Simulation summary

Task: estimate the r2SCAN result for a tetragonal Nb2W3(215) slab (I4/mmm).
Answer: work function 3.98 eV